DFT results

rev-vdW-DF2 gives NH2 adsorbed on Ir(111) precovered with 3.9 NH per nm² (1.03 nm² cell) (remark: the layer has a lower arrangement that the search missed; the search may have missed a lower arrangement of the layer) a shortest bond from adsorbate N to surface Ir of 2.09 Å and a N-H bond length within the adsorbate of 1.02 Å.